Computed values

- Pt-Zn-Ga compound Pt₂ZnGa₂ in P4/mbm, (1 0 0) facet, 6.9 Å thick film: r²SCAN+SOC (remark: doubtful: it includes the strain energy of another functional's geometry) surface energy 1.50 J/m²
- tantalum palladium antimonide TaPd₉Sb₂ in P4/mmm: HSE06 density of states within about 0.4 eV of the Fermi level 0.395 states/eV per atom